First-principles data

With rev-vdW-DF2//r²SCAN+rVV10, we obtain for the reaction Ru(tmm)(CO)3 → C7H5O3Ru* + H* (by C-H scission; Ru(tmm)(CO)3 = tricarbonyl(trimethylenemethane)ruthenium) at a full inhibitor layer of ethanol (bound by EtOH → C2H5O* + ½ H2; 6.7 per nm²), less one molecule per cell, on clean W(110) surface (1.48 nm² cell) (remark: not checked against measurements; other bonds change too; the inhibitors move aside, over an unknown barrier; the reference layer relaxed to a lower form) a transition-state energy referenced to the reactants at infinite separation of 0.69 eV, an activation barrier relative to the adsorbed state of 0.92 eV, a shift of the transition-state energy by the inhibitor, inhibited less uninhibited surface, each at its best site of 5.69 eV and a reaction energy before product desorption, relative to the separated reactants of 0.31 eV.